Calculated properties

Task: estimate the HSE06 result for H_i near the o-Hf0.5Zr0.5O2(100)/a-Al2O3 interface (depth of 3.5 Å in amorphous Al2O3 from interface 1, 1 O neighbor(s) in charge state +1, 2 Al neighbor(s) in charge state -1) (remark: one site in one model; this method missed its lab check).
Answer: isotropic 1H hyperfine parameter at the most spin-polarized atom in charge state 0 1040.7 MHz

Q: What does HSE06 give for H_i near the a-HfO2/a-In2O3 interface (depth of 3.4 Å in amorphous HfO2 from interface 1, 1 O neighbor(s) in charge state +1, 2 Hf neighbor(s) in charge state -1) (remark: one site in one model; this method missed its lab check)?
A: The isotropic 1H hyperfine parameter at the most spin-polarized atom in charge state 0 is 1285.3 MHz.